- MgGeN2 [R-3m, #166]: PBEsol+D3(BJ) (remark: doubtful: it includes the strain energy of another functional's geometry) ΔE_f -0.8 eV/atom
- TaZr2Se6 [P-3m1, #164]: r2SCAN+rVV10 average volume per atom 24 A^3/atom
- Na2Hg2TeSe [C2/m, #12]: r²SCAN unit-cell edge length a 18.84 Å, b lattice parameter 5.554 Å, c-axis length 7.709 Å, calculated density 5.818 g cm⁻³, ⟨d_NN⟩ 2.686 Å, interaxial angle β in the conventional cell 112.3 deg
- Zr3Te5Se [R3, #146]: r2SCAN+SOC electronic density of states near the Fermi level (within about 0.2 eV) 0.228 states/eV per atom
- Au4Ag [I4/mmm, #139]: GGA-PBEsol calculated VBM–CBM gap 0.0 eV
- Zr2PdGa [P4/mmm, #123]: SevenNet-l3i5 (machine-learned potential) (remark: doubtful: it relaxed to a cell whose proportions differ from the given one's by over 8%) Voigt–Reuss–Hill shear modulus 18.73 GPa, E_VRH 53.49 GPa, elastic constant C11 130.9 GPa, elastic constant C12 112.7 GPa, elastic constant C13 137.4 GPa, elastic constant C33 177.2 GPa
- Hg3ZnTe4 [Amm2, #38], pressure: 1 GPa: r2SCAN+D4 average volume per atom 33 A^3/atom
- monoclinic InSe, +2.25% [010]/[100] shear strain: PBEsol on HSE06 bands + spin-orbit coupling mean mobility of electrons over crystal directions at 300 K 184.3 cm²/(V s), μ_p at 300 K (isotropic average) 144.5 cm²/(V s) [experiment: unstrained InSe (hexagonal): electron mobility = 900 cm²/(V s); unstrained InSe (phase not stated): hole mobility = 5 cm²/(V s)]
- Pd2Ag2Al [Fmmm]: LDA (VWN) electronic density of states near the Fermi level (within about 0.4 eV) 0.275 states/eV per atom
- In3AlN4 [Cm, #8], lattice fixed to that of Ga3AlN4: r²SCAN (remark: doubtful: the gap is so narrow that the bands may be crossed or inverted) calculated smallest valence-to-conduction band gap at the same k-point 0.109 eV
- Na2SrSnBr6 [R3, #146]: MACE-MPA-0 (machine-learned potential) Voigt–Reuss–Hill shear modulus 7.10 GPa, E_VRH 18.90 GPa, elastic constant C11 28.92 GPa, elastic constant C12 15.06 GPa, elastic constant C13 14.50 GPa, elastic constant C33 23.07 GPa
- Nb3RuCN2 [Imm2, #44]: r²SCAN electronic density of states near the Fermi level (within about 0.2 eV) 0.530 states/eV per atom
- SrPtSb2 [Cmmm, #65]: HISS Debye temperature Θ_D from the average sound velocity 193.8 K
- Hg3In3As2PSe3 [Cm]: HISS+SOC average volume per atom 28 A^3/atom
- Y2S [P4/nmm, #129]: LDA ΔE_f -1.5 eV/atom
- Ta2Nb3HfC6 [P3m1, #156]: MACE-MPA-0 (machine-learned potential) average volume per atom 11 A^3/atom